{"compound": "Ga/Lu co-substituted wurtzite AlN with cation-site fractions of 12.5% Ga and 12.5% Lu", "system": "stress-free, one Al36Ga6Lu6N48 SQS, homogeneous ferroelectric reversal along the path through the layered-hexagonal nonpolar reference", "method": "r²SCAN", "remark": "the same calculation in r2SCAN+rVV10 missed its lab check; real films switch at far lower fields", "forward intrinsic coercive field (maximum-slope estimate from the switching path) [MV/cm]": 29.5, "ideal coercive field from the steepest point of the switching energy profile, backward [MV/cm]": 30.0}
{"compound": "erbium-doped HfO2 in the polar Pca2_1 phase, Er on 6.25% of cation sites with compensating V_O on 1.56% of O sites", "system": "(111) layer under equibiaxial strain of -2%, one Hf30Er2O63 special quasi-random cell, domain-wall-free polarization reversal through the tetragonal phase", "method": "r²SCAN+rVV10", "remark": "this method missed its lab check; real films switch at far lower fields", "forward intrinsic coercive field (maximum-slope estimate from the switching path) [MV/cm]": 12.8, "ideal coercive field from the steepest point of the switching energy profile, backward [MV/cm]": 11.0}
{"compound": "strontium-doped HfO2 in the polar Pca2_1 phase, Sr on 6.25% of cation sites with compensating V_O on 3.12% of O sites", "system": "(111) film, +2% biaxial strain, Hf30Sr2O62 SQS cell, homogeneous polarization switching via Pbcm with O crossing the cation planes", "method": "r²SCAN+rVV10", "remark": "this method missed its lab check; the polar phase is strongly distorted; real films switch at far lower fields", "forward intrinsic coercive field (maximum-slope estimate from the switching path) [MV/cm]": 18.2, "ideal coercive field from the steepest point of the switching energy profile, backward [MV/cm]": 18.3}
{"compound": "o-Hf0.5Zr0.5O2 (Pca2₁, polar)", "system": "(011) film, +3% biaxial strain, Hf16Zr16O64 SQS cell, homogeneous polarization switching via Pbcm with O crossing the cation planes", "method": "r²SCAN", "remark": "the same calculation in r2SCAN+rVV10 missed its lab check; real films switch at far lower fields", "forward intrinsic coercive field (maximum-slope estimate from the switching path) [MV/cm]": 14.6, "ideal coercive field from the steepest point of the switching energy profile, backward [MV/cm]": 15.0}
{"compound": "Zn/W co-substituted wurtzite GaN with cation-site fractions of 12.5% Zn and 4.17% W", "system": "stress-free, one Ga40Zn6W2N48 SQS, homogeneous ferroelectric reversal along the path through the layered-hexagonal nonpolar reference", "method": "r²SCAN+rVV10", "remark": "this method missed its lab check; real films switch at far lower fields", "forward intrinsic coercive field (maximum-slope estimate from the switching path) [MV/cm]": 31.0, "ideal coercive field from the steepest point of the switching energy profile, backward [MV/cm]": 31.5}
{"compound": "P-doped wurtzite Al0.75Sc0.25N (4.17% anion substitution)", "system": "stress-free, one Al36Sc12P2N46 SQS, homogeneous ferroelectric reversal along the path through the layered-hexagonal nonpolar reference", "method": "r²SCAN+rVV10", "remark": "this method missed its lab check; real films switch at far lower fields", "forward intrinsic coercive field (maximum-slope estimate from the switching path) [MV/cm]": 22.3, "ideal coercive field from the steepest point of the switching energy profile, backward [MV/cm]": 19.6}
{"compound": "wurtzite GaN with Sr on 4.17% of the cation sites and Hf on 4.17% of the cation sites", "system": "stress-free, one quasi-random Ga44Sr2Hf2N48 cell, uniform polarization reversal through the layered hexagonal structure", "method": "r²SCAN", "remark": "the same calculation in r2SCAN+rVV10 missed its lab check; real films switch at far lower fields", "forward intrinsic coercive field (maximum-slope estimate from the switching path) [MV/cm]": 35.8, "ideal coercive field from the steepest point of the switching energy profile, backward [MV/cm]": 34.5}
{"compound": "polar orthorhombic (Pca21) Hf0.5Zr0.5O2 with Ho on 6.25% of the cation sites and compensating vacancies on 1.56% of the O sites", "system": "stress-free, one quasi-random Hf15Zr15Ho2O63 cell, uniform polarization reversal through the tetragonal structure", "method": "r²SCAN", "remark": "the same calculation in r2SCAN+rVV10 missed its lab check; real films switch at far lower fields", "forward intrinsic coercive field (maximum-slope estimate from the switching path) [MV/cm]": 11.3, "ideal coercive field from the steepest point of the switching energy profile, backward [MV/cm]": 8.5}
{"compound": "polar orthorhombic (Pca21) Hf0.5Zr0.5O2 with uncompensated vacancies on 3.12% of the O sites", "system": "(001) film at -2% biaxial strain, one quasi-random Hf16Zr16O62 cell, uniform polarization reversal with oxygen crossing the cation planes, through Pbcm", "method": "DFT-LDA", "remark": "the same calculation in r2SCAN+rVV10 missed its lab check; real films switch at far lower fields", "forward intrinsic coercive field (maximum-slope estimate from the switching path) [MV/cm]": 18.6, "ideal coercive field from the steepest point of the switching energy profile, backward [MV/cm]": 18.3}
{"compound": "Mg-substituted wurtzite ZnS (50% cation-site substitution)", "system": "stress-free, one Zn24Mg24S48 SQS, homogeneous ferroelectric reversal along the path through the layered-hexagonal nonpolar reference", "method": "r²SCAN", "remark": "the same calculation in r2SCAN+rVV10 missed its lab check; real films switch at far lower fields", "forward intrinsic coercive field (maximum-slope estimate from the switching path) [MV/cm]": 27.2, "ideal coercive field from the steepest point of the switching energy profile, backward [MV/cm]": 27.1}
{"compound": "Be/Sn co-substituted wurtzite GaN with cation-site fractions of 25% Be and 25% Sn", "system": "stress-free, one Ga24Be12Sn12N48 SQS, homogeneous ferroelectric reversal along the path through the layered-hexagonal nonpolar reference", "method": "DFT-LDA", "remark": "the same calculation in r2SCAN+rVV10 missed its lab check; real films switch at far lower fields", "forward intrinsic coercive field (maximum-slope estimate from the switching path) [MV/cm]": 31.7, "ideal coercive field from the steepest point of the switching energy profile, backward [MV/cm]": 30.7}
{"compound": "Zn/Ti co-substituted wurtzite Al0.75Sc0.25N with cation-site fractions of 8.33% Zn and 8.33% Ti", "system": "stress-free, one Al28Sc12Ti4Zn4N48 SQS, homogeneous ferroelectric reversal along the path through the layered-hexagonal nonpolar reference", "method": "r²SCAN+rVV10", "remark": "this method missed its lab check; real films switch at far lower fields", "forward intrinsic coercive field (maximum-slope estimate from the switching path) [MV/cm]": 11.8, "ideal coercive field from the steepest point of the switching energy profile, backward [MV/cm]": 10.9}
{"compound": "wurtzite GaN with Li on 4.17% of the cation sites and P on 4.17% of the cation sites", "system": "stress-free, one quasi-random Ga44Li2P2N48 cell, uniform polarization reversal through the layered hexagonal structure", "method": "DFT-LDA", "remark": "the same calculation in r2SCAN+rVV10 missed its lab check; real films switch at far lower fields", "forward intrinsic coercive field (maximum-slope estimate from the switching path) [MV/cm]": 39.0, "ideal coercive field from the steepest point of the switching energy profile, backward [MV/cm]": 41.1}
{"compound": "wurtzite-type AlN containing O at 6.25% of anion sites and charge-balancing cation vacancies at 2.08% of cation sites", "system": "(0001) film at -3% biaxial strain, Al47N45O3 cell, uniform polarization reversal through the layered hexagonal structure", "method": "r²SCAN", "remark": "the same calculation in r2SCAN+rVV10 missed its lab check; real films switch at far lower fields", "forward intrinsic coercive field (maximum-slope estimate from the switching path) [MV/cm]": 52.1, "ideal coercive field from the steepest point of the switching energy profile, backward [MV/cm]": 52.1}
{"compound": "Pca2₁ ZrO2 with 6.25% V on cation sites and 3.12% N on anion sites", "system": "unstressed, one Zr30V2O62N2 SQS, uniform polarization inversion, polar → tetragonal → reversed polar", "method": "r²SCAN", "remark": "the same calculation in r2SCAN+rVV10 missed its lab check; real films switch at far lower fields", "forward intrinsic coercive field (maximum-slope estimate from the switching path) [MV/cm]": 11.6, "ideal coercive field from the steepest point of the switching energy profile, backward [MV/cm]": 11.9}
{"compound": "Ca-substituted wurtzite ZnS (4.17% cation-site substitution)", "system": "stress-free, one Zn46Ca2S48 SQS, homogeneous ferroelectric reversal along the path through the layered-hexagonal nonpolar reference", "method": "DFT-LDA", "remark": "the same calculation in r2SCAN+rVV10 missed its lab check; real films switch at far lower fields", "forward intrinsic coercive field (maximum-slope estimate from the switching path) [MV/cm]": 36.8, "ideal coercive field from the steepest point of the switching energy profile, backward [MV/cm]": 36.4}
{"compound": "Pca2₁ HfO2 with 3.12% La on cation sites and 1.56% H on anion sites", "system": "unstressed, one Hf31LaO63H SQS, uniform polarization inversion, polar → tetragonal → reversed polar", "method": "r²SCAN+rVV10", "remark": "this method missed its lab check; real films switch at far lower fields", "forward intrinsic coercive field (maximum-slope estimate from the switching path) [MV/cm]": 18.8, "ideal coercive field from the steepest point of the switching energy profile, backward [MV/cm]": 17.0}
{"compound": "magnesium-doped Hf0.75Zr0.25O2 in the polar Pca2_1 phase, Mg on 6.25% of cation sites with compensating V_O on 3.12% of O sites", "system": "unstressed, one Hf23Zr7Mg2O62 SQS, uniform polarization inversion, polar → tetragonal → reversed polar", "method": "r²SCAN", "remark": "the same calculation in r2SCAN+rVV10 missed its lab check; real films switch at far lower fields", "forward intrinsic coercive field (maximum-slope estimate from the switching path) [MV/cm]": 11.6, "ideal coercive field from the steepest point of the switching energy profile, backward [MV/cm]": 10.6}
{"compound": "polar orthorhombic (Pca21) HfO2 with Sc on 12.5% of the cation sites and compensating vacancies on 3.12% of the O sites", "system": "(111) film at -2% biaxial strain, one quasi-random Hf28Sc4O62 cell, uniform polarization reversal with oxygen crossing the cation planes, through Pbcm", "method": "r²SCAN+rVV10", "remark": "this method missed its lab check; includes an atom's hop to another site; real films switch at far lower fields", "forward intrinsic coercive field (maximum-slope estimate from the switching path) [MV/cm]": 20.8, "ideal coercive field from the steepest point of the switching energy profile, backward [MV/cm]": 22.0}
{"compound": "polar orthorhombic (Pca21) Hf0.5Zr0.5O2 with La on 3.12% of the cation sites and F on 1.56% of the anion sites", "system": "stress-free, one quasi-random Zr16Hf15LaO63F cell, uniform polarization reversal with the polar and spacer layers swapping roles", "method": "r²SCAN", "remark": "the same calculation in r2SCAN+rVV10 missed its lab check; another path to the same state is lower; real films switch at far lower fields", "forward intrinsic coercive field (maximum-slope estimate from the switching path) [MV/cm]": 11.8, "ideal coercive field from the steepest point of the switching energy profile, backward [MV/cm]": 10.0}
{"compound": "polar orthorhombic (Pca21) Hf0.5Zr0.5O2 with Sr on 6.25% of the cation sites and compensating vacancies on 3.12% of the O sites", "system": "(111) film at -2% biaxial strain, one quasi-random Hf15Zr15Sr2O62 cell, uniform polarization reversal with the polar and spacer layers swapping roles", "method": "r²SCAN", "remark": "the same calculation in r2SCAN+rVV10 missed its lab check; real films switch at far lower fields", "forward intrinsic coercive field (maximum-slope estimate from the switching path) [MV/cm]": 6.6, "ideal coercive field from the steepest point of the switching energy profile, backward [MV/cm]": 1.6}
{"compound": "yttrium-doped Hf0.75Zr0.25O2 in the polar Pca2_1 phase, Y on 12.5% of cation sites with compensating V_O on 3.12% of O sites", "system": "fully relaxed at zero stress, one Hf21Zr7Y4O62 special quasirandom structure, uniform switching path that exchanges the polar and spacer layers", "method": "r²SCAN+rVV10", "remark": "this method missed its lab check; real films switch at far lower fields", "forward intrinsic coercive field (maximum-slope estimate from the switching path) [MV/cm]": 7.9, "ideal coercive field from the steepest point of the switching energy profile, backward [MV/cm]": 2.2}
{"compound": "Zn/W co-substituted wurtzite GaN with cation-site fractions of 6.25% Zn and 2.08% W", "system": "stress-free, one Ga44Zn3WN48 SQS, homogeneous ferroelectric reversal along the path through the layered-hexagonal nonpolar reference", "method": "DFT-LDA", "remark": "the same calculation in r2SCAN+rVV10 missed its lab check; real films switch at far lower fields", "forward intrinsic coercive field (maximum-slope estimate from the switching path) [MV/cm]": 35.5, "ideal coercive field from the steepest point of the switching energy profile, backward [MV/cm]": 36.6}
{"compound": "gadolinium-doped HfO2 in the polar Pca2_1 phase, Gd on 12.5% of cation sites with compensating V_O on 3.12% of O sites", "system": "(111) film, -2% biaxial strain, Hf28Gd4O62 SQS cell, homogeneous polarization switching via Pbcm with O crossing the cation planes", "method": "r²SCAN", "remark": "the same calculation in r2SCAN+rVV10 missed its lab check; real films switch at far lower fields", "forward intrinsic coercive field (maximum-slope estimate from the switching path) [MV/cm]": 19.8, "ideal coercive field from the steepest point of the switching energy profile, backward [MV/cm]": 30.8}